{"formula": "interstitial oxygen near the interface of a HfO2/SiO2 stack on Si0.5Ge0.5(001) strained to the Si lattice", "case": "0.8 Å deep in a-SiO2 from interface 1 (top (001) surface of Si0.5Ge0.5), bonded to 2 Si at q = 0, to 2 Si at q = -2", "xc": "HSE06", "remark": "one site in one model; shallow levels aren't counted; its rebonding leaves an atom further out short of a bond", "stable charge with the Fermi level at the VBM of Si0.5Ge0.5 [e]": 0.00, "stable charge with the Fermi level at the CBM of Si0.5Ge0.5 [e]": -1}
{"formula": "a Ge vacancy near the interface of pseudomorphic Si0.5Ge0.5 on Si(001)", "case": "3.5 Å into the Si0.5Ge0.5 from interface 1", "xc": "HISS", "remark": "one site in one model; shallow levels aren't counted; a nearby site is lower; a lower state of another sort isn't counted", "stable charge with the Fermi level at the VBM of Si0.5Ge0.5 [e]": 0.00, "stable charge with the Fermi level at the CBM of Si0.5Ge0.5 [e]": -2}